MgGe2O5 [Pc, No. 7], phosphorus substitutional on oxygen (site 2 of 10), site fraction 1/20
functional: PBE
net spin magnetization integrated over the cell: 1 μB
highest spin magnetic moment among all atomic sites: 0.337 μB

TiO2-II [Pbcn, No. 60]
functional: PBEsol
static εr: 65.8
lab value: TiO2 (rutile, P42/mnm): static permittivity 173 (single crystal, along the principal crystal axis)

FeSi-type RuSi [P213], neutral Si vacancy, 32-atom cell, Ru-rich
functional: r2SCAN
remark: doubtful: it includes the strain energy of another functional's geometry
formation enthalpy: 1.42 eV

ZrCrCN [P3m1, No. 156]
functional: r2SCAN
density of states N(E) averaged over approximately EF ± 0.2 eV: 0.577 states/eV per atom
average Fermi velocity: 2.889 10⁵ m/s
spin polarization near EF: 51.75 %
highest spin magnetic moment among all atomic sites: 1.982 μB

MoO3 [P6/mmm, No. 191]
functional: r2SCAN+rVV10
E_form: -1.97 eV atom⁻¹
lab value: MoO3 (Pnma): formation enthalpy -176.5 kcal/mol (291 K)

ilmenite-type MgSnO3
functional: rigid-ion Morse (force field)
atomic volume: 11.5 Å3/atom

Al3NPAs [Imm2, No. 44]
functional: HSE06@PBE
theoretical bandgap energy: 1.21 eV

Li2FeNiO4 [I-4m2, No. 119], neutral lithium vacancy defect (site 1 of 2), 32-site supercell, all Δμ = 0 relative to the elemental phases
functional: LDA
formation enthalpy: 3.11 eV

RuNiAl2, (110) film, about 10 Å thick, with Si for the outermost Al
functional: r2SCAN
WF: 4.92 eV

ordered Ge0.125Si0.875 [Pm, No. 6], neutral silicon vacancy defect (site 5 of 7), 32-atom supercell, Ge-rich conditions
functional: AM05
remark: doubtful: it includes the strain energy of another functional's geometry
formation enthalpy: 3.59 eV

ordered InSe0.5S0.5 [P-3m1, No. 164], 2D sheet, 3L
functional: LDA
energy of cleavage: 0.20 J/m^2

SnCSi6 [P-42m], B substituting for Si (next to 1 C), 1 in 24
functional: LDA
unit-cell edge length a: 5.272 Å
cell parameter along the c axis: 5.072 Å
mean nearest-neighbor distance dNN of the dopant site: 1.702 Å
atomic volume change ΔΩ/Ω0: -2.851 %

CdZn5O6 [P3m1, No. 156], copper substitutional on zinc (site 1 of 5), site fraction 1/15
functional: PBE
remark: doubtful: the moment doesn't fit the electron count, so bands are partly filled on this k-mesh
net spin magnetization integrated over the cell: 1.125 μB
highest spin magnetic moment among all atomic sites: 0.595 μB

InGaSb2 [P3m1]
functional: PET-MAD-S 1.6+D3(BJ) (machine-learned potential)
shear modulus (VRH average): 24.56 GPa
Hill Young's modulus EH: 62.57 GPa
C11: 79.99 GPa
C12: 31.59 GPa
C13: 23.28 GPa
C33: 98.68 GPa

ordered MgI1.75Br0.25 [P3m1, No. 156]
functional: r2SCAN+rVV10
remark: doubtful: it includes the strain energy of another functional's geometry
alloy formation enthalpy from the P-3m1 parent compounds MgBr2 and MgI2: 7.057 meV per atom

Ta2NbGe6, (001)-oriented film, film thickness ca. 14 Å, {0001} surface in the underlying hexagonal setting
functional: r2SCAN
WF: 4.46 eV

NbWS2Se2 [Cm], sheet, 4 layers
functional: r2SCAN+D3(BJ)
energy of cleavage: 0.57 J/m^2

Lu2GeSiO7 [Cm, No. 8]
functional: MACE-MPA-0 (machine-learned potential)
bulk elastic modulus: 148 GPa

MgCdSSe(11-20) surface [P3m1, No. 156], film thickness 6.2 Å
functional: PBE0@PBE
theoretical Eg^dir: 3.883 eV

Pb4Sn2Se4TeS [Amm2]
functional: LAK
remark: doubtful: the gap is so narrow that the bands may be inverted
reciprocal of the direction-averaged inverse hole effective mass: 0.116 m₀

Hf2ZrS6 [C2/m, No. 12]
functional: PBE+D3(BJ)
E_form: -1.68 eV atom⁻¹

Al5GaN4P2 [P31m], Pb substituting for Al (3-fold site), 20% Pb
functional: PBE
remark: doubtful
net spin magnetization integrated over the cell: 0.132 μB
highest spin magnetic moment among all atomic sites: 0.015 μB

TiVO4(100) surface [P-421m, No. 113], film thickness 4.6 Å
functional: r2SCAN
WF: 5.53 eV

PtCu2Al2, (001)-oriented film, ~13 Å slab cut parallel to {110} of the tetragonal parent structure, with Ag occupying the outermost Cu sites
functional: PBE+rVV10L
WF: 3.79 eV